{"formula": "Y5SbSe4", "sg": "No. 12", "case": "phosphorus at the selenium position (PSe) (site 2 of 2), 1 of 20 replaced", "xc": "PBEsol", "density of states within about 0.4 eV of the Fermi energy [states/eV per atom]": 0.456}
{"formula": "Fe2Pt3Ni3", "sg": "F222", "xc": "PBEsol", "remark": "doubtful: it relaxed to a cell whose proportions differ from the given one's by over 8%", "density of states within about 0.4 eV of the Fermi energy [states/eV per atom]": 0.948, "near-E_F spin polarization [%]": -52.77, "largest atomic spin magnetic moment [μB]": 3.088}